Calculated properties

[rev-vdW-DF2] hexagonal NbCo3 (space group P63mc, No. 186): local spin moment on Nb = 0.20 μB, local spin moment on Co = 1.36 μB
[optB86b-vdW] hexagonal Laves phase NbFe2: local spin moment on Nb = 0.11 μB, local spin moment on Fe = 1.15 μB
[BLYP] C15 NbCr2 (space group Fd-3m, No. 227): local spin moment on Nb = 0.00 μB, local spin moment on Cr = 0.00 μB
[HSEsol] C15 NbCo2: local spin moment on Nb = 0.00 μB, local spin moment on Co = 1.91 μB
[optB86b-vdW] Cr3Si-type triniobium aluminide: local spin moment on Nb = 0.00 μB
[r2SCAN+rVV10] A15 Nb3Au: local spin moment on Nb = 0.12 μB
[rVV10] cubic GaNb4S8 (space group F-43m, No. 216): local spin moment on Nb = 0.00 μB